Calculated properties

At the DD-PBE0 on HSE06 geometries level, the F(i)-Nb(Zr) associate in monoclinic zirconium oxide [P21/c] (charge -2, spin 1, about C1 symmetry, nucleus: Zr with 7 O at 2.03 to 2.30 Å, 3.39 Å from the atom with the most spin) (remark: hardly checked against measurements for such a metal; the isotropic part is numerically unsure by about 3 MHz; the isotropic part lacks core polarization) shows a ⁹¹Zr isotropic hyperfine coupling constant of -3.22 MHz.